Simulation summary

ordered TaAs0.5P0.5 (Pc) / PBEsol / mixing enthalpy with respect to I41md TaAs and I41md TaP 18.45 meV per atom